Simulation summary

At the DFT-HSE06 level, the Mg interstitial (Mg_i) in alpha-arsenic selenide shows a Mg–Se nearest-neighbour bond length for charge +2 of 2.66 angstrom and a Mg–Se nearest-neighbour bond length for charge 0 of 2.54 angstrom.
At the DD-RSH-CAM level, a Mg-for-Zn substitution (MgZn) in zinc selenide shows a Mg–Se nearest-neighbour bond length for charge 0 of 2.51 angstrom and an off-centre displacement of the Mg atom at charge 0 of 0.02 angstrom.
At the r2SCAN+rVV10 level, a Mg-for-Ge substitution (MgGe) in cristobalite-like germanium diselenide in I-42d, No. 122 shows a Mg–Se nearest-neighbour bond length for charge 0 of 2.46 angstrom, an off-centre displacement of the Mg atom at charge 0 of 1.66 angstrom, a Mg–Se nearest-neighbour bond length for charge -1 of 2.51 angstrom, an off-centre displacement of the Mg atom at charge -1 of 0.11 angstrom, a Mg–Se nearest-neighbour bond length for charge -2 of 2.54 angstrom and an off-centre displacement of the Mg atom at charge -2 of 0.02 angstrom.
According to DFT-HSE06, a Mg-for-Ge substitution (MgGe) in alpha-germanium selenide in Pnma, No. 62 has a Mg–Se nearest-neighbour bond length for charge 0 of 2.58 angstrom and an off-centre displacement of the Mg atom at charge 0 of 0.47 angstrom.